Calculations on MnNa$_{2}$S$_{4}$Sc (space group P2/m) with DFT (r2SCAN) yield a Drude plasma energy ħΩ_p of 1.34 eV, a r.m.s. Fermi speed of 2.72 ×10⁵ m/s, an interconnect figure of merit ρλ of 78.9 ×10⁻¹⁶ Ω m², a smallest intraband plasma frequency of 0.79 eV, a maximum plasma energy ħω_p of 1.74 eV and a ρ × λ (best axis) of 49.3 ×10⁻¹⁶ Ω m².